Task: estimate the MS2 result for InScN2 (P3m1) (on the lattice of InAlN2).
Answer: calculated direct gap E_g,dir 1.876 eV